Computed values

compound  case  theory  remark  result
the aqueous cleavage of the Si-Si bond of SiF3-SiH3 (a cluster model of silicon) by water  3 further explicit waters, in pure water, associative path  ωB97M-V/C-PCM//B3LYP-D4  this method missed its lab check  effective activation Gibbs energy at 25 °C (maximum rise above the lowest preceding minimum, reactants included) 114.6 kJ mol⁻¹; log10 of the Eyring rate constant per bond (s⁻¹) in pure water at 25 °C -7.3
aqueous cleavage of the Si-O bond of Si(SiH3)3-OH (a cluster model of silicon) by HF2⁻  with 3 extra explicit water molecules and 1 M etchant, via a direct route with no adduct, other than the lowest route identified  PBE0-D3(BJ)/SMD//B3LYP-D4  this method missed its lab check  effective activation Gibbs energy at 25 °C (maximum rise above the lowest preceding minimum, reactants included) 64.8 kJ mol⁻¹